formula, case, theory, remark, result
an isolated pair of neutral S and Te atoms, "lowest electronic state found, positive if the Te end is positive", scalar-relativistic r2SCAN, the basis may hold a barely bound electron too tightly, net electric dipole at a pair distance of 0.4 Å -2.64 D
gaseous SiF3NHNH2, -, ωB97X-D3(BJ), -, total dipole moment 4.01 D
gaseous SeH(OH), -, PBE0-D3(BJ), -, dipole moment μ 1.47 D; HOMO energy level -6.90 eV; calculated H-L gap 5.49 eV; zero-point correction 55.8 kJ/mol; standard molar entropy at 298 K 263 J/(mol K); harmonic frequency of the strongest IR band 3870 cm-1
gaseous RhI2, -, PBE0-D3(BJ), a ground state's spin is unsure, dipole moment μ 0.00 D; HOMO energy level -7.59 eV; calculated H-L gap 2.91 eV; zero-point correction 2.9 kJ/mol; standard molar entropy at 298 K 330 J/(mol K); harmonic frequency of the strongest IR band 276 cm-1
gaseous SiCl2(py), name: dichloro(pyridine)silicon, ωB97M-V without VV10//ωB97X-D3(BJ), -, permanent dipole moment 8.03 D
gaseous SiF3CH2CH3, -, ωB97X-D3(BJ), -, total dipole moment 2.55 D
gaseous MoO(acac)2, acac: acetylacetonate, ωB97X-D3(BJ), -, total dipole moment 3.52 D
gaseous SiCpCl2, name: dichloro(cyclopentadienyl)silicon, ωB97M-V without VV10//ωB97X-D3(BJ), -, permanent dipole moment 1.74 D
gaseous CoClI, -, ωB97X-D3(BJ), -, total dipole moment 0.71 D
gaseous [ZnF2]2, -, PBE0-D3(BJ), -, dipole moment μ 0.00 D; HOMO energy level -10.31 eV; calculated H-L gap 7.85 eV; zero-point correction 22.8 kJ/mol; standard molar entropy at 298 K 375 J/(mol K); harmonic frequency of the strongest IR band 682 cm-1
gaseous CoCl(CO)2, name: dicarbonylchlorocobalt, ωB97M-V without VV10//ωB97X-D3(BJ), -, permanent dipole moment 4.38 D
an isolated pair of neutral Ni and Rb atoms, "lowest electronic state found, positive if the Rb end is positive", scalar-relativistic r2SCAN, -, net electric dipole at a pair distance of 0.25 Å 6.50 D; net electric dipole at a pair distance of 0.3 Å 3.04 D; net electric dipole at a pair distance of 0.35 Å 3.16 D; net electric dipole at a pair distance of 0.4 Å 3.01 D; net electric dipole at a pair distance of 0.45 Å 3.58 D; net electric dipole at a pair distance of 0.5 Å 1.59 D
an isolated pair of neutral Fe and Sn atoms, "lowest electronic state found, positive if the Sn end is positive", scalar-relativistic r2SCAN, -, net electric dipole at a pair distance of 0.3 Å 1.89 D; net electric dipole at a pair distance of 0.35 Å 2.13 D; net electric dipole at a pair distance of 0.4 Å 1.63 D; net electric dipole at a pair distance of 0.45 Å -1.01 D; net electric dipole at a pair distance of 0.5 Å -0.56 D; net electric dipole at a pair distance of 0.6 Å 1.93 D
an isolated pair of neutral Cl and Mo atoms, "lowest electronic state found, positive if the Mo end is positive", scalar-relativistic r2SCAN, -, net electric dipole at a pair distance of 0.6 Å -0.12 D; net electric dipole at a pair distance of 0.7 Å 3.25 D; net electric dipole at a pair distance of 0.8 Å 1.16 D; net electric dipole at a pair distance of 0.9 Å 2.34 D; net electric dipole at a pair distance of 1 Å 1.27 D; net electric dipole at a pair distance of 1.1 Å -1.17 D
gaseous TiF3, -, PBE0-D3(BJ), -, total dipole moment 0.00 D; HOMO energy level -7.24 eV; calculated H-L gap 4.79 eV; vibrational zero-point energy 15.9 kJ/mol; standard molar entropy at 298 K 301 J/(mol K)
"gaseous AlC4Cl2H10NO, the monomer of Al2(dmae)2Cl4", "from the crystal with space group P21/c, 2 formula units per primitive cell, hypothetical packing copied from the Ga analogue", rev-vdW-DF2, -, permanent dipole moment 6.88 D; lowest harmonic vibrational frequency 55 cm-1